DFT results

InP (indium phosphide) was studied in HSE06, where its interatomic separation r(P-In) for the 4 In atoms closest to P equals 2.56 Å and its force constant k of the P–In stretch (4 nearest In atoms) equals 5.8 eV/Å².